{"compound": "hexagonal Ga3Co2Zr3", "space_group": "P-62m", "method": "DFT (r2SCAN)", "atomic volume [Å³/atom]": 16.6}